Q: What does harmonic transition-state theory on optB88-vdW//rev-vdW-DF2 give for the reaction Ru(hfac)2(CO)2* → Ru(CF3C(O)CC(CF3)O)(hfac)(CO)2* + H* on Ru(0001) precovered with 15.7 Zn per nm² (1.59 nm² cell, hfac: hexafluoroacetylacetonate) (remark: the same calculation in rev-vdW-DF2 missed its lab check on clean surfaces' barriers; the barrier may be too high, as the path starts above the reactants' lowest state; may be too fast, as any rise to the separated fragments isn't counted)?
A: The log₁₀ of the forward rate constant k$_f$ (s⁻¹) at 200 °C is -10.6, the log₁₀ of the forward rate constant k$_f$ (s⁻¹) at 300 °C is -6.5, the log₁₀ of the forward rate constant k$_f$ (s⁻¹) at 400 °C is -3.7 and the reactive sticking coefficient at 300 °C (log10) is -19.7.

Q: What does harmonic transition-state theory on r2SCAN+rVV10//rev-vdW-DF2 give for the reaction MoF5* → MoF4* + F* on Mo(110) precovered with 10.7 O per nm² (1.12 nm² cell) (remark: the same calculation in rev-vdW-DF2 missed its lab check on clean surfaces' barriers; the layer rearranges into a higher form than its reference, and a lower one may exist; an adsorbed state may be short-lived; it may split as it lands; the layer has a lower arrangement that the search missed; the barrier may be too high, as the path starts above the reactants' lowest state; may be too fast, as any rise to the separated fragments isn't counted)?
A: The log₁₀ of the forward rate constant k$_f$ (s⁻¹) at 200 °C is 0.7, the log₁₀ of the forward rate constant k$_f$ (s⁻¹) at 300 °C is 2.7 and the log₁₀ of the forward rate constant k$_f$ (s⁻¹) at 400 °C is 4.2.

Task: estimate the harmonic transition-state theory on rev-vdW-DF2 result for the decomposition of adsorbed Al(acac)I2 to adsorbed Al(acac)I plus one I adatom on the Al/Ir termination of IrAl(110) (acac: acetylacetonate) (remark: this method missed its lab check on barriers).
Answer: log₁₀ of the forward rate constant k$_f$ (s⁻¹) at 200 °C 11.6, log₁₀ of the forward rate constant k$_f$ (s⁻¹) at 300 °C 11.7, log₁₀ of the forward rate constant k$_f$ (s⁻¹) at 400 °C 11.9, lg(k$_{rev}$/s⁻¹) at 300 °C, site-normalised, unit coverages 5.4 and reactive sticking coefficient at 300 °C (log10) 0.0

Task: estimate the harmonic transition-state theory on RPBE//rev-vdW-DF2 result for the surface reaction CH$_3$O* → HCHO* + H* over θ-CuAl$_2$(101) (Al/Cu termination).
Answer: log₁₀ of the forward rate constant k$_f$ (s⁻¹) at 200 °C -4.9, log₁₀ of the forward rate constant k$_f$ (s⁻¹) at 300 °C -1.9, log₁₀ of the forward rate constant k$_f$ (s⁻¹) at 400 °C 0.2 and lg(k$_{rev}$/s⁻¹) at 300 °C, site-normalised, unit coverages 5.1